tetragonal LaVO4 (I41/amd), Sr substituting for La, 1 in 6 / r²SCAN / net spin magnetisation per cell 1 μ_B / maximum spin magnetic moment on a single atom 0.072 μ_B
Au1 Cl4 K1 (P21/c, No. 14), Mg at the Au position (Mg(Au)) (site 1 of 2), 1 in every 4 substituted / DFT-LDA / net spin magnetisation per cell 1.002 μ_B / maximum spin magnetic moment on a single atom 0.345 μ_B
La1 Na1 S4 Sr2 (P2/m, No. 10), neutral Sr monovacancy (V(Sr)) (site 1 of 2), 32-atom supercell / r2SCAN+rVV10 (remark: doubtful: the moment doesn't fit the electron count, so bands are partly filled on this k-mesh) / net spin magnetisation per cell 1.761 μ_B / maximum spin magnetic moment on a single atom 0.366 μ_B
Cd1 Mg3 O8 Sn2 (C2/m, No. 12), neutral Mg monovacancy (V(Mg)) (4-fold site), 28-atom supercell / DFT-LDA (remark: doubtful: the moment doesn't fit the electron count, so bands are partly filled on this k-mesh) / net spin magnetisation per cell 1.057 μ_B / maximum spin magnetic moment on a single atom 0.304 μ_B
AgCuCdSiSe4 (I-4), Bi substituting for Cd, 1 in 4 / mBEEF (remark: doubtful) / net spin magnetisation per cell 0.185 μ_B / maximum spin magnetic moment on a single atom 0.063 μ_B
Ga2S2Te (I41md), Br substituting for Te, 1 in 6 / DFT-LDA (remark: doubtful) / net spin magnetisation per cell 0.000 μ_B / maximum spin magnetic moment on a single atom 0.000 μ_B
L12 FePd3, Y at the Pd position (Y(Pd)), 1 in every 24 substituted / GGA-PBEsol (remark: doubtful) / net spin magnetisation per cell 31.76 μ_B
Cs3 F3 O3 Te1 (R3, No. 146), N at the O position (N(O)), 1 in every 9 substituted / GGA-PBEsol / net spin magnetisation per cell 1 μ_B / maximum spin magnetic moment on a single atom 0.683 μ_B
α-CaB2H8 (Fddd), neutral B vacancy, 44-atom cell / GGA-PBEsol / net spin magnetisation per cell 1 μ_B / maximum spin magnetic moment on a single atom 0.041 μ_B
wolframite InTaO4 (P2/c), Pt substituting for Ta, 25% Pt / DFT-LDA / net spin magnetisation per cell 1 μ_B / maximum spin magnetic moment on a single atom 0.331 μ_B
Pt1 S10 Sn4 (P-3m1, No. 164), neutral Sn monovacancy (V(Sn)) (site 1 of 2), 45-atom supercell / rVV10 (remark: doubtful) / net spin magnetisation per cell 0.100 μ_B / maximum spin magnetic moment on a single atom 0.029 μ_B
rock-salt ZnO (Fm-3m, No. 225), vanadium at the Zn position, 12.5% V-doped / r2SCAN+SOC / net spin magnetisation per cell 2.955 μ_B / maximum spin magnetic moment on a single atom 2.592 μ_B / maximum absolute site-resolved orbital moment m_orb 0.048 μ_B
perovskite CaTiO3 (Pnma, No. 62), Bi at the Ca position (Bi(Ca)), 25% Bi-doped / r²SCAN (remark: doubtful) / net spin magnetisation per cell 0.264 μ_B / maximum spin magnetic moment on a single atom 0.055 μ_B
Cs2 F4 O1 Te1 (Cmcm, No. 63), Sb at the Te position (Sb(Te)), 1 in every 4 substituted / r2SCAN+D3(BJ)-ATM / net spin magnetisation per cell 1 μ_B / maximum spin magnetic moment on a single atom 0.123 μ_B
Br1 O1 Sc1, Ti at the Sc position (Ti(Sc)) in a sheet, 1 in every 8 substituted / GGA-PBEsol / net spin magnetisation per cell 1 μ_B / maximum spin magnetic moment on a single atom 0.686 μ_B
rock-salt SnTe (Fm-3m, No. 225), Cr at the Sn position (Cr(Sn)), 1 in every 16 substituted / r²SCAN / net spin magnetisation per cell 4 μ_B / maximum spin magnetic moment on a single atom 4.083 μ_B
RbLiBr2 (P4/nmm), Se substituting for Br (6-fold site), 1 in 16 / HSE / net spin magnetisation per cell 1 μ_B / maximum spin magnetic moment on a single atom 0.603 μ_B
Cr2 O8 Pb1 Tl2 (R-3m, No. 166), neutral O monovacancy (V(O)) (site 1 of 2), 26-atom supercell / SCAN+rVV10 / net spin magnetisation per cell 2 μ_B / maximum spin magnetic moment on a single atom 1.993 μ_B
As1 Ca1 N1 Sr2 (Imma, No. 74), C at the As position (C(As)), 1 in every 6 substituted / GGA-PBEsol / net spin magnetisation per cell 0.927 μ_B / maximum spin magnetic moment on a single atom 0.582 μ_B
SrSnO3 (R-3c), Ag substituting for Sr, 25% Ag / GGA-PBEsol / net spin magnetisation per cell 1 μ_B
CoC4N2H8O4 (C2/m, No. 12), neutral C monovacancy (V(C)) (3-fold site), 38-atom supercell / SCAN+rVV10 / net spin magnetisation per cell 6 μ_B / maximum spin magnetic moment on a single atom 2.659 μ_B
lonsdaleite Ge, substitutional Ni dopant (Ni(Ge)), 1 in every 48 substituted / r²SCAN (remark: doubtful) / net spin magnetisation per cell 0.250 μ_B / maximum spin magnetic moment on a single atom 0.120 μ_B
As2 Cs2 Ge1 (Ibam, No. 72), neutral Ge on the As site (Ge(As)), 30-atom supercell / r²SCAN / net spin magnetisation per cell 1 μ_B / maximum spin magnetic moment on a single atom 0.289 μ_B
high-pressure delta-V2O5, N at the O position (N(O)) (site 1 of 3), 10% N-doped / HSE / net spin magnetisation per cell 1 μ_B / maximum spin magnetic moment on a single atom 0.758 μ_B
B3 Cs1 H3 (Fm-3m, No. 225), neutral Cs monovacancy (V(Cs)), 28-atom supercell / MGGAC / net spin magnetisation per cell 1 μ_B / maximum spin magnetic moment on a single atom 0.087 μ_B
Mg1 O6 V2 (C2/m, No. 12), H at the O position (H(O)) (2-fold site), 1 in every 36 substituted / HSE / net spin magnetisation per cell 1 μ_B / maximum spin magnetic moment on a single atom 0.759 μ_B
Al2 As5 B1 In2 (R3m, No. 160), neutral In monovacancy (V(In)) (site 1 of 2), 40-atom supercell / TM (remark: doubtful: the moment doesn't fit the electron count, so bands are partly filled on this k-mesh) / net spin magnetisation per cell 0.631 μ_B / maximum spin magnetic moment on a single atom 0.065 μ_B
orthorhombic SiSe2, Re at the Si position (Re(Si)), 1 in every 16 substituted / rVV10 / net spin magnetisation per cell 1 μ_B / maximum spin magnetic moment on a single atom 0.550 μ_B
Ba4 Ir1 O6 (R-3c, No. 167), Sb at the Ir position (Sb(Ir)), 1 in every 4 substituted / r²SCAN / net spin magnetisation per cell 2 μ_B / maximum spin magnetic moment on a single atom 0.733 μ_B
Mg3Cd3S5Se (Pm), neutral Mg vacancy (site 1 of 3), 24-atom cell / SCAN (remark: doubtful: the moment doesn't fit the electron count, so bands are partly filled on this k-mesh) / net spin magnetisation per cell 1.611 μ_B / maximum spin magnetic moment on a single atom 0.346 μ_B
As1 K2 Li1 (Cmcm, No. 63), neutral K monovacancy (V(K)), 32-atom supercell / r2SCAN+D4 (remark: doubtful: the moment doesn't fit the electron count, so bands are partly filled on this k-mesh) / net spin magnetisation per cell 0.750 μ_B / maximum spin magnetic moment on a single atom 0.212 μ_B
3R-GaSe, Ru at the Se position (Ru(Se)) (site 2 of 2), 1 in every 14 substituted / rVV10 (remark: doubtful: the moment doesn't fit the electron count, so bands are partly filled on this k-mesh) / net spin magnetisation per cell 1.407 μ_B / maximum spin magnetic moment on a single atom 1.068 μ_B